Calculated properties

r2SCAN+rVV10 run on C₁₂H₁₃BN₈ in P2₁, no. 4 finished: hole mass (at 11° from c) = 7.2 m_e, hole mass (along b) = 8.9 m_e, hole mass (at 11° from the normal to the bc plane) = 18 m_e
r2SCAN+U+rVV10 run on Fe(H2PO4)2·2H2O in P21/c finished: hole mass (along a) = 32 m_e
DFT (r2SCAN) run on Pr3SiN3Se2 in R-3 finished: hole mass (in the ab plane) = 8.0 m_e, hole mass (along c) = 15 m_e
r2SCAN+rVV10 run on Ga3Te3I in Pnma finished: hole mass (along a) = 1.2 m_e, hole mass (along b) = 1.4 m_e, hole mass (along c) = 5.8 m_e
r2SCAN+rVV10 run on Cs₃Na₃CdCl₈ in R3̄m, no. 166 finished: hole mass (in the ab plane) = 6.6 m_e, hole mass (along c) = 42 m_e
r2SCAN+U run on Ra2FeWO6 in I4/mmm finished: hole mass (in the ab plane) = 3.4 m_e
DFT (r2SCAN) run on Na₃Th(CO₃)₄ in R32, no. 155 finished: hole mass (in the ab plane) = 21 m_e, hole mass (along c) = 40 m_e
r2SCAN+rVV10 run on C₂₄H₃₂Br₂N₄O₆ in P1̄, no. 2 finished: hole mass (at 9° from [110]) = 3.9 m_e, hole mass (at 18° from [1−10]) = 4.2 m_e